Calculated properties

crystal; symmetry; case; method; result
Rb4YAc3O8; R-3m; -; r2SCAN meta-GGA; Eg (r2SCAN, no SOC) 3.37 eV
CHO; P-1; -; r²SCAN+rVV10; theoretical minimum vertical gap between the valence and conduction bands 3.53 eV
LiTlZrCl6; P-31c; -; HSE06 hybrid DFT; "theoretical minimum vertical gap between the valence and conduction bands 3.96 eV; theoretical band gap with SOC 3.71 eV; theoretical Eg^dir (with SOC) 3.88 eV"
Tb3Co2Ge4; C2/m; -; r2SCAN meta-GGA; "closest Co–Ge contact distance 2.35 Å; closest Tb–Co contact distance 2.91 Å; closest Tb–Ge contact distance 2.97 Å"
Sc5Ni4In; P4/mmm; -; r2SCAN meta-GGA; bulk modulus 103 GPa
MgCrZn4; F-43m; -; r2SCAN meta-GGA; "principal EFG component Vzz at the Mg site 0.00 ×10²¹ V/m²; principal EFG component Vzz at the Cr site 0.00 ×10²¹ V/m²; principal EFG component Vzz at the Zn site -1.37 ×10²¹ V/m²; Zn quadrupolar asymmetry parameter ηQ 0.00; abs(CQ) for Zn 4.04 MHz; Zn NQR frequency ν_NQR (highest line) 1.21 MHz"
HfAu4Al3; R-3m; -; r2SCAN meta-GGA; theoretical electronic band gap 0.00 eV
ScAuGa5; P4/mmm; -; r2SCAN meta-GGA; "average Bader volume of Sc 11.5 Å^3; average Bader volume of Au 23.3 Å^3; average Bader volume of Ga 18.3 Å^3"
orthorhombic heptachromium tricarbide; -; -; r2SCAN meta-GGA; closest Cr–C contact distance 1.97 Å
RbYCuCl5; C2/c; -; r²SCAN + SOC; "valence-band spin-splitting energy 0.00 meV; α (VB spin splitting) 0.00 eV Å; spin splitting ΔCB 0.00 meV; linear spin-splitting coefficient of the conduction band 0.00 eV Å"
SnSb11; P3m1; -; r²SCAN+rVV10; "plasma frequency ωp 3.03 eV; rms electron group velocity at EF 6.73 ×10⁵ m/s; λ × ρ0 38.2 ×10⁻¹⁶ Ω m²; plasma frequency along the direction where it is lowest 2.68 eV; maximum Drude plasma frequency 3.19 eV; resistivity × MFP along the best axis 34.3 ×10⁻¹⁶ Ω m²"
Li2MnSnS4; Pc; -; r2SCAN meta-GGA; Mn spin moment magnitude (with SOC) 4.19 Bohr magnetons
La3RhSn5; P-62m; -; r2SCAN meta-GGA; "R at λ = 450 nm 54 %; R at λ = 550 nm 50 %; R at λ = 633 nm 52 %; R at λ = 650 nm 52 %"
ThNiSn; F-43m; -; r2SCAN meta-GGA; "modulus of rigidity 52.9 GPa; Young's modulus 136 GPa; Poisson's ratio ν 0.28; theoretical density 9.63 g/cc; bulk modulus 105 GPa; AU 1.1"
YPd4Ga8; I4/mmm; -; r2SCAN meta-GGA; "ε2 at 0.5 eV excluding the intraband (Drude) term 79; ε2 at 0.75 eV excluding the intraband (Drude) term 44; ε2 at 1 eV excluding the intraband (Drude) term 33; ε2 at 1.25 eV excluding the intraband (Drude) term 30; ε2 at 1.5 eV excluding the intraband (Drude) term 29; ε2 at 2 eV excluding the intraband (Drude) term 26"
Ag4InF7; P-1; -; r2SCAN meta-GGA; bulk modulus 46 GPa
La2Ni4AuSi3; P-4m2; -; r2SCAN meta-GGA; bulk modulus 129 GPa
TlCdBrCl2; Cmcm; -; r²SCAN+rVV10 shifted to the HSE06 gap; "threshold energy for direct absorption of 1 per micrometer 4.03 eV; theoretical absorption onset relative to the band gap 0.41 eV; threshold energy for direct absorption of 10 per micrometer 4.21 eV; direct absorption coefficient at 589 nm 0.00 per μm; theoretical maximum power conversion efficiency of a 0.5 μm thick solar cell from direct absorption 0.1 %"
Ta3SiN4; Pm-3m; -; r2SCAN meta-GGA; bulk modulus 295 GPa
BiMn(AsO4)2; I-4m2; -; r2SCAN meta-GGA; mean Mn spin magnetic moment including the spin polarization it induces 4.54 Bohr magnetons
NaZr2VF11; C2/m; -; r²SCAN+U; "band gap pressure coefficient -44.3 meV/GPa; theoretical volume deformation potential of the band gap aV 3.23 eV; theoretical direct band gap deformation potential ∂Eg,dir/∂ln V 3.18 eV; fractional change in magnetic moment per fractional change in volume 0.05; bulk modulus 72.8 GPa"
BaTa4O11; P6_322; -; r2SCAN meta-GGA; "electron occupation of the 5p subshell per barium atom 5.9; centroid of the occupied Ba 5p PDOS (E_VBM = 0) -9.29 eV; electron occupation of the 5d subshell per tantalum atom 2.3; centroid of the occupied Ta 5d PDOS (E_VBM = 0) -3.48 eV; electron occupation of the 2p subshell per oxygen atom 4.9; centroid of the occupied O 2p PDOS (E_VBM = 0) -2.15 eV"
Hf2WFe5B2; P4/mbm; -; r2SCAN meta-GGA; "Bader partial charge averaged over Hf sites 1.62 e; Bader partial charge averaged over W sites 0.25 e; Bader partial charge averaged over Fe sites -0.39 e; Bader partial charge averaged over B sites -0.77 e"
Hf2NbZn; P4/mmm; -; r2SCAN meta-GGA; "Hf 5d partial density of states at the Fermi level per eV per Hf atom 0.66; Nb 4d partial density of states at the Fermi level per eV per Nb atom 0.88; Zn 3d partial density of states at the Fermi level per eV per Zn atom 0.016"
Lu3Ru; Pnma; -; r2SCAN meta-GGA; closest Lu–Ru contact distance 2.66 Å
Rb4Sm3PuS8; R-3m; -; r²SCAN+rVV10; "energy separation to the next valence band of the same spin 0.08 eV; ΔE to VB top of opposite spin 1.43 eV"
Nb2Ni3Al; P6_3/mmc; -; r2SCAN meta-GGA; "ε2 at 0.5 eV excluding the intraband (Drude) term 73; ε2 at 0.75 eV excluding the intraband (Drude) term 69; ε2 at 1 eV excluding the intraband (Drude) term 46; ε2 at 1.25 eV excluding the intraband (Drude) term 37; ε2 at 1.5 eV excluding the intraband (Drude) term 30; ε2 at 2 eV excluding the intraband (Drude) term 30"
MnRh5Ir2; I4/mmm; -; r2SCAN meta-GGA; g(EF) 0.91 per eV per atom
Na2CeAcTe4; P2/m; -; r²SCAN+rVV10; "closest Ce–Te contact distance 3.22 Å; closest Na–Te contact distance 3.23 Å; closest Ac–Te contact distance 3.30 Å"
Hf2VAl3; R-3m; -; r2SCAN meta-GGA; "Hf 5d partial density of states at the Fermi level per eV per Hf atom 0.48; V 3d partial density of states at the Fermi level per eV per V atom 0.23; Al 3p partial density of states at the Fermi level per eV per Al atom 0.066"
YScRu; P-62m; Mössbauer hyperfine parameters of 99Ru; r2SCAN meta-GGA; average isomer shift relative to Ru metal 0.25 mm/s
Eu3Ir4Ge4; I-43m; -; r2SCAN meta-GGA; largest sphere-integrated spin magnetisation 6.76 Bohr magnetons